{"compound": "CF2C(O)CHC(CF3)O(ads) → CF3C(O)CHC(CF)O(ads) + F(ads) on the Ru(0001) surface", "method": "RPBE//rev-vdW-DF2", "remark": "not checked against measurements", "reaction energy (each species adsorbed separately) [eV]": -0.27}
{"compound": "ring-opening reaction of cyclo[CCCH(O)CHCHCH]* to adsorbed CHCHCHCCCHO over Mo(110)", "method": "rev-vdW-DF2", "remark": "not checked against measurements", "reaction energy (each species adsorbed separately) [eV]": -0.70}
{"compound": "amorphous Si3N4 with 4.3 NH2 and 4.3 NH per nm²", "system": "reaction [C5H7O2]* + Ru(dmbd)(CO)3 → [C5H7O2]Ru(dmbd)(CO)2* + CO (Ru(dmbd)(CO)3 = tricarbonyl(2,3-dimethylbutadiene)ruthenium) at a full inhibitor layer of acetylacetone (enol) (bound by Hacac + NH2* → C5H7O2* + NH3; 3.4 per nm²), less one molecule per cell,, 1.16 nm² cell", "method": "ωB97M-V//r2SCAN+rVV10", "remark": "not checked against measurements; its edge-sharing tetrahedra may be unusually reactive; one patch of a glass that a learned potential made; the slab has a lower form", "reaction energy (from the separated reactants to the adsorbed products) [eV]": 0.34, "reaction energy (from the separated reactants to the separated products) [eV]": 0.52}
{"compound": "amorphous HfO2 with 6.7 OH per nm²", "system": "reaction O-H* + MoO2Cl2 → O-MoO2Cl* + HCl, 1.19 nm² cell", "method": "rev-vdW-DF2//r2SCAN+rVV10", "remark": "not checked against measurements; one patch of a glass that a learned potential made", "reaction energy (from the separated reactants to the adsorbed products) [eV]": -0.90, "reaction energy (from the separated reactants to the separated products) [eV]": -0.58, "desorption energy of the gaseous product [eV]": 0.32}
{"compound": "the reaction Ti(N(CH3)2)2Cp(NH)* → Ti(HN(CH3)2)(N(CH3)2)CpN* on N/Ti-terminated TiN(100)", "method": "r2SCAN+rVV10//rev-vdW-DF2", "remark": "this method puts whole depositions too far uphill", "reaction energy (each species adsorbed separately) [eV]": 1.23}
{"compound": "Si(111) capped by a monolayer of H, one on each topmost Si", "system": "etch step (*Si)GeH(OH)2 → *SiH + Ge(OH)2(g) (Ge(OH)2 leaving), surface area of 1.15 nm² per cell", "method": "RPBE//r2SCAN+rVV10", "remark": "r2SCAN+rVV10 missed its lab check on desorption", "reaction energy (to the separated products) [eV]": -0.01, "desorption energy of the gaseous product [eV]": -0.11}
{"compound": "bare Cu(111)", "system": "reaction HfCp(NMe2)3 → C11H22HfN3* + H* (by C-H scission; HfCp(NMe2)3 = (cyclopentadienyl)tris(dimethylamido)hafnium) at a full inhibitor layer of diethyl sulfide (bound by Et2S → C4H9S* + ½ H2; 2.7 per nm²), less one molecule per cell,, 1.48 nm² cell", "method": "rev-vdW-DF2//r2SCAN+rVV10", "remark": "not checked against measurements", "reaction energy (from the separated reactants to the adsorbed products) [eV]": -0.03}
{"compound": "AlF3(ads) → AlF2(ads) + F(ads) on the W(110) surface", "method": "optB88-vdW//rev-vdW-DF2", "remark": "this method puts whole depositions too far uphill", "reaction energy (each species adsorbed separately) [eV]": 0.53}